Simulation summary

compound & symmetry & system & method & remark & result \\
\hline
WMoSSe$_{3}$ & Pmm2 & $\mathrm{Mo_{Se}}^{0}$ center (site 2 of 3), 48-atom cell, from the pure elements & LDA & doubtful: it includes the strain energy of another functional's geometry & formation enthalpy 5.24 eV \\
TaNiSi & R-3m & - & MS-PBEl & doubtful: it includes the strain energy of another functional's geometry & ΔE$_{f}$ -0.14 eV per atom \\